Calculated properties

CsC2N5 (No. 15) was studied in SevenNet-0+D3(BJ) (machine-learned potential), where its softest optical mode frequency at q = 0 (negative if unstable) equals -49.45 cm⁻¹.
NiCu2Al (No. 160) was studied in PET-OMat-S (machine-learned potential), where its softest optical mode frequency at q = 0 (negative if unstable) equals 90.64 cm⁻¹.
Li2RuSnO6 (Pnn2) was studied in MACE-MPA-0 (machine-learned potential), where its softest optical mode frequency at q = 0 (negative if unstable) equals 57.52 cm⁻¹.
Mg2Pb2SnS5 (No. 166) was studied in MACE-MPA-0 (machine-learned potential), where its softest optical mode frequency at q = 0 (negative if unstable) equals 32.46 cm⁻¹.
Within MEAM (force field), MnFe2Co2 (No. 69) is found to have a softest optical mode frequency at q = 0 (negative if unstable) of 52.80 cm⁻¹.
Pd8Si2P (No. 12) was studied in PBEsol, where its softest optical mode frequency at q = 0 (negative if unstable) equals 59.64 cm⁻¹.
Rb2TeAt6 (I4/m) was studied in PBEsol, where its softest optical mode frequency at q = 0 (negative if unstable) equals 20.09 cm⁻¹.
Ti3PdAl2 (Cmmm) was studied in SevenNet-0 (machine-learned potential), where its softest optical mode frequency at q = 0 (negative if unstable) equals 87.87 cm⁻¹.
CsClF (I4/mmm) was studied in PBEsol, where its softest optical mode frequency at q = 0 (negative if unstable) equals 35.98 cm⁻¹.
Zr5MnSb2 (No. 140) was studied in SevenNet-0 (machine-learned potential), where its softest optical mode frequency at q = 0 (negative if unstable) equals 61.14 cm⁻¹.
Within MACE-MPA-0 (machine-learned potential), LaRhAl2 (Cmcm) is found to have a softest optical mode frequency at q = 0 (negative if unstable) of 61.41 cm⁻¹.
Zr3Ti2Ag (No. 123) was studied in EAM (force field), where its softest optical mode frequency at q = 0 (negative if unstable) equals 72.37 cm⁻¹.
YCuMnTe3 (No. 63) was studied in rVV10, where its softest optical mode frequency at q = 0 (negative if unstable) equals 35.37 cm⁻¹.
Within MACE-MPA-0 (machine-learned potential), BaNiSi (No. 129) is found to have a softest optical mode frequency at q = 0 (negative if unstable) of 31.06 cm⁻¹.
PdAgZn2 (No. 123) was studied in PET-MAD-S 1.6 (machine-learned potential), where its softest optical mode frequency at q = 0 (negative if unstable) equals 86.32 cm⁻¹.
Within PBEsol, Cs4HgP2 (No. 166) is found to have a softest optical mode frequency at q = 0 (negative if unstable) of 31.78 cm⁻¹.
Within MACE-MPA-0 (machine-learned potential), ZrCoSi (P21/m) is found to have a softest optical mode frequency at q = 0 (negative if unstable) of 98.01 cm⁻¹.
NaCdPS4 (No. 82) was studied in MACE-MPA-0 (machine-learned potential), where its softest optical mode frequency at q = 0 (negative if unstable) equals 51.70 cm⁻¹.
KCaBrI2 (No. 11) was studied in PBEsol, where its softest optical mode frequency at q = 0 (negative if unstable) equals 34.35 cm⁻¹.
Within PBEsol, FePd3 (No. 139) is found to have a softest optical mode frequency at q = 0 (negative if unstable) of 146.0 cm⁻¹.
IrPTe (Pca21) was studied in PBEsol, where its softest optical mode frequency at q = 0 (negative if unstable) equals 111.2 cm⁻¹.
KLiMgO2 (C2/m) was studied in MACE-MPA-0+D3(BJ) (machine-learned potential), where its softest optical mode frequency at q = 0 (negative if unstable) equals 66.29 cm⁻¹.
Sn2Ge3C (No. 44) was studied in PBEsol, where its softest optical mode frequency at q = 0 (negative if unstable) equals 42.61 cm⁻¹.
Within PBEsol, InAlS2 (No. 46) is found to have a softest optical mode frequency at q = 0 (negative if unstable) of 17.71 cm⁻¹.
Within PET-OMat-S+D3(BJ) (machine-learned potential), RbKAuAs (No. 40) is found to have a softest optical mode frequency at q = 0 (negative if unstable) of 45.33 cm⁻¹.
InAu5Sb2 (P21/m) was studied in PET-OMAD-S (machine-learned potential), where its softest optical mode frequency at q = 0 (negative if unstable) equals 16.92 cm⁻¹.
WRuNi2 (No. 139) was studied in PBEsol, where its softest optical mode frequency at q = 0 (negative if unstable) equals 127.2 cm⁻¹.
Within PBEsol, CaRuGa2 (Pnma) is found to have a softest optical mode frequency at q = 0 (negative if unstable) of 79.58 cm⁻¹.
Cs2BiF6 (No. 225) was studied in SevenNet-0 (machine-learned potential), where its softest optical mode frequency at q = 0 (negative if unstable) equals -62.53 cm⁻¹.
HfTa6Mo2 (C2/m) was studied in PBEsol, where its softest optical mode frequency at q = 0 (negative if unstable) equals 65.22 cm⁻¹.
Within PBEsol, Zr4ZnIn (No. 12) is found to have a softest optical mode frequency at q = 0 (negative if unstable) of 84.60 cm⁻¹.
Within PET-OMAD-S (machine-learned potential), La3Cu2Zn (No. 123) is found to have a softest optical mode frequency at q = 0 (negative if unstable) of 44.67 cm⁻¹.